Simulation summary

Ga4Al4Te3SeS4 (P3m1, No. 156) was studied in LDA (remark: doubtful: it includes the strain energy of another functional's geometry), where its energy of mixing from GaAlTeS and GaAlSeS in the P3m1 structure equals 1.721 meV/atom.